Crystal & Space group & Case & Method & Remark & Substitution energy [eV] \\
\hline
Pb$_7$S$_4$Se$_3$ & C2/m & As$_{\mathrm{Se}}$ center (site 2 of 2), 1-in-9 replacement & HSE06 & - & 1.87 \\
MgO$_4$V$_2$ & Imma & Al$_{\mathrm{Mg}}$ center, 1-in-4 replacement & PBEsol & - & 0.28 \\
Al$_2$COSc$_6$ & Fm-3m & Si$_{\mathrm{Al}}$ center, 1-in-8 replacement & r2SCAN+D3(BJ)+SOC & - & -0.28 \\
CSi$_4$ & Imm2 & As$_{\mathrm{Si}}$ center (site 2 of 5), 1-in-40 replacement & PBEsol & doubtful: it relaxed to a cell whose proportions differ from the given one's by over 8% & 1.26 \\
Au$_3$O$_6$Sc & P-1 & Zn$_{\mathrm{Au}}$ center (site 1 of 3), 1-in-9 replacement & r²SCAN & - & -1.53 \\
AlF$_7$MgNa$_2$ & Imma & S$_{\mathrm{F}}$ center (next to 1 Al), 1-in-28 replacement & r²SCAN & - & 6.01 \\
ordered GaP$_{0.125}$As$_{0.875}$ & R3 & Al$_{\mathrm{Ga}}$ center (site 2 of 4), 1-in-16 replacement & r2SCAN+D3(BJ)-ATM & - & -0.28 \\
GaMg$_5$Sn & P4/mmm & Si$_{\mathrm{Ga}}$ center, 1-in-8 replacement & LDA & doubtful: it includes the strain energy of another functional's geometry & 0.23 \\
L12 FePd$_3$ & Pm-3m & Mo$_{\mathrm{Fe}}$ center, 1-in-8 replacement & PBEsol & - & 0.08 \\
N$_2$SiTi$_3$ & P6$_3$/mmc & Ge$_{\mathrm{Si}}$ center, 1-in-8 replacement & PET-OMAD-S (machine-learned potential) & - & 0.16 \\
As$_2$Cd & I4$_1$22 & Pt$_{\mathrm{As}}$ center, 1-in-16 replacement & r²SCAN & - & 1.48 \\
chalcopyrite ZnSnP2 & I-42d & B substituting for Sn, 1 in 10 & HSE06 & doubtful: it includes the strain energy of another functional's geometry & 1.64 \\
Rb2CaBr4 & C2/m & Se substituting for Br (next to 2 Ca), 1 in 20 & BEEF-vdW & doubtful: it includes the strain energy of another functional's geometry & 2.59 \\
Mo$_2$O$_9$Zn$_3$ & P2$_1$/m & Ge$_{\mathrm{Mo}}$ center (site 2 of 2), 1-in-4 replacement & r²SCAN & - & 6.03 \\
In$_4$Ni$_2$Sc$_3$ & P-6 & Pb$_{\mathrm{In}}$ center (11-fold site), 1-in-12 replacement & optPBE-vdW & doubtful: it includes the strain energy of another functional's geometry & 0.37 \\
S$_4$ScY$_4$ & I4/m & In$_{\mathrm{Sc}}$ center, 1-in-4 replacement & BEEF-vdW & doubtful: it includes the strain energy of another functional's geometry & 1.89 \\
ordered Mo$_{0.5}$W$_{0.5}$O$_3$ & P4mm & Ta$_{\mathrm{W}}$ center, 1-in-4 replacement & r²SCAN & doubtful & -0.68 \\
BaRh2Sb & R-3m & Si substituting for Sb, 1 in 8 & r²SCAN & - & 0.14 \\
AsBiSc$_2$Zr$_2$ & I4mm & P$_{\mathrm{Bi}}$ center, 1-in-5 replacement & r²SCAN & - & -1.74 \\
C$_2$SiV$_3$ & P6$_3$/mmc & Al$_{\mathrm{Si}}$ center, 1-in-8 replacement & r2SCAN+SOC & - & -0.26 \\
Hf$_2$MnRh & P4/mmm & Cr$_{\mathrm{Mn}}$ center, 1-in-8 replacement & MACE-MPA-0 (machine-learned potential) & - & 0.64 \\
IORb$_3$ & Pm-3m & Te$_{\mathrm{I}}$ center, 1-in-7 replacement & MS0 & doubtful: it includes the strain energy of another functional's geometry & 0.76 \\
anti-bixbyite Mg$_3$N$_2$ & - & Ge$_{\mathrm{N}}$ center (site 2 of 2), 1-in-16 replacement & mBEEF & - & 5.67 \\
TaV$_2$W$_3$ & P4/mmm & Mo$_{\mathrm{W}}$ center (next to 8 V and 6 W), 1-in-12 replacement & AM05 & doubtful: it includes the strain energy of another functional's geometry & -0.06 \\
La3HfBi5 & P63/mcm & Nb substituting for Hf, 1 in 4 & r2SCAN+SOC & doubtful: it includes the strain energy of another functional's geometry & 1.08 \\
C$_3$Mg$_2$ & C2/m & Zn$_{\mathrm{Mg}}$ center, 1-in-24 replacement & r²SCAN & - & 1.64 \\
Al$_4$CoCuNi$_2$ & R-3m & Fe$_{\mathrm{Ni}}$ center, 1-in-8 replacement & r²SCAN & - & 1.05 \\
Ba$_2$Si & P31m & Ga$_{\mathrm{Si}}$ center (3-fold site), 1-in-9 replacement & HSE06 & - & 0.58 \\
orthorhombic LaGaO3 & Pnma & Ca substituting for La, 1 in 8 & r²SCAN & - & 4.02 \\
ordered Ba$_{0.25}$Ca$_{0.75}$Al$_2$ & Cm & Sn$_{\mathrm{Al}}$ center (site 2 of 4), 1-in-24 replacement & PBEsol & - & -0.35 \\
Ba2MgB2O6 & R-3m & Cl substituting for O, 1 in 24 & HSE06 & - & 4.90 \\
ordered HgS$_{0.75}$Se$_{0.25}$ & P3m1 & Sb$_{\mathrm{Se}}$ center (site 2 of 2), 1-in-6 replacement & SevenNet-0 (machine-learned potential) & - & 0.64 \\